Simulation summary

| Formula | System | Method | Remark | Energy of reaction to the adsorbed products [eV] | E_rxn, separated final state [eV] | ΔE_des (gaseous product) [eV] |
|---|---|---|---|---|---|---|
| OH-terminated amorphous HfO2 (6.7 OH nm⁻²) | reaction C2H6ClOSi* + H* → C2H7ClOSi at a full inhibitor layer of dichlorodimethylsilane (bound by SiMe2Cl2 + H* → SiC2H6Cl* + HCl; 3.3 per nm²), 1.19 nm² cell | rev-vdW-DF2//r2SCAN+rVV10 | r2SCAN+rVV10 missed its lab check on layers' densities and losses; one patch of a glass that a learned potential made | 0.46 | 1.26 | 0.80 |